DFT results

PBEsol+D3(BJ) predicts that Mg2SSe [P3m1] has a formation enthalpy of -1.35 eV atom⁻¹.